Compound	Symmetry	Case	Functional	Result
Ge2TeSe2	P4/nmm	-	vdW-DF3-opt2	computed electronic band gap 0.00 eV
TlAg2Ga3Al4S12	P21	-	DFT-r2SCAN	formation energy per atom -0.94 eV per atom
GdLuO3	R3c	-	DFT-r2SCAN	formation energy per atom -3.75 eV per atom
Cu2Ga3AsSe2S2	I-4m2	-	DD-r2SCANH with spin-orbit coupling	energy by which the lowest direct gap exceeds the band gap with the DD-r2SCANH functional 0.00 eV
TaGaSi	Cmcm	-	r2SCAN+D4	magnetic moment 0.00 Bohr magnetons per atom
La2(SO4)(SeO3)2	C2/c	-	DFT-HSE06	computed electronic band gap 5.64 eV
NbGeSb	P4/nmm	spin-orbit: if heavy	the Boltzmann equation for a metal (on r2SCAN's electron-phonon coupling, with PBEsol's spin-orbit correction)	phonon contribution to the electrical resistivity at 300 K at the r2SCAN level, with any spin-orbit coupling (SOC) correction included 45.13 μΩ·cm; ρph(300 K) along the most conductive axis 39.69 μΩ·cm; ratio of the resistivity along the least conductive direction to that along the most conductive 1.57; electronic mean free path ℓ at T = 300 K from r²SCAN, with any spin–orbit coupling correction included 13.2 nm; Drude momentum relaxation time of electrons at 300 K in r2SCAN, with any spin-orbit coupling correction included 28.6 fs; 300 K resistivity of 8-nm-wide square nanowires from r2SCAN, corrected for spin-orbit interaction where applicable 101.5 μΩ·cm
Pd2B	P42/mnm	-	DFT-r2SCAN	lowest Drude plasma frequency in any crystal direction 4.62 eV; maximum directional plasma frequency ωp,max 6.35 eV; plasma frequency along the a axis 6.35 eV; ωp,b 6.35 eV; c-axis plasma frequency 4.62 eV; Fermi velocity (RMS average) 7.89 10⁵ m/s
barium digermanate	Pbam	-	DFT-HSE06	formation energy per atom -1.94 eV per atom
potassium iodate	R3c	-	DFT-r2SCAN	clamped-ion permittivity ε∞ computed with the r2SCAN functional 3.29
Lu2CrTh3O12	Cm	-	DFT-r2SCAN	magnetic moment 0.00 Bohr magnetons per atom
YThH4	P4/mmm	-	DFT-r2SCAN	formation energy per atom -0.69 eV per atom
DyIr3Be2	P6/mmm	-	DFT-r2SCAN	cell volume per atom 14.3 Å³/atom
orthorhombic antiperovskite Ba3SiO	-	-	r2SCAN+rVV10	shear modulus G 23 GPa; Young's modulus E 59 GPa
Hf3Be2C4	R-3m	(10-17) surface	DFT-r2SCAN	E_vac − EF 3.93 eV
AlB2-type BaGa2	P6/mmm	(10-11) surface	r2SCAN+rVV10	E_vac − EF 2.98 eV